First-principles data

bixbyite In2O3 (Ia-3), Sc on In's site, C2-symmetric In site, charge +2 by PBEsol → on-site force constant of Sc (softest direction) 13.5 eV/Å², on-site force constant of Sc (intermediate direction) 17.9 eV/Å², on-site force constant of Sc (stiffest direction) 22.5 eV/Å²